α-Ga2O3 [R-3c], Gd on Ga's site
functional: DD-RSH-CAM
remark: the carriers may be the host's own; a charge may not be stable
most positive thermodynamically stable charge state: 2 e